{"formula": "As2 P10 Ru3", "sg": "P1", "xc": "DFT (PBEsol)", "remark": "doubtful", "mean electronic relative permittivity": 18.32, "long-wavelength refractive index (mean over directions)": 4.280}
{"formula": "Cu1 Ir2 Ta1", "sg": "I4/mmm", "case": "-1.6% equibiaxial strain in (001)", "xc": "r2SCAN meta-GGA", "density of states within about 0.2 eV of the Fermi level [states/eV per atom]": 0.511, "mean Fermi velocity [10⁵ m/s]": 5.670, "energy relative to the unstrained cell [meV/atom]": 5.460, "mean in-plane stress, positive in tension [GPa]": -3.855}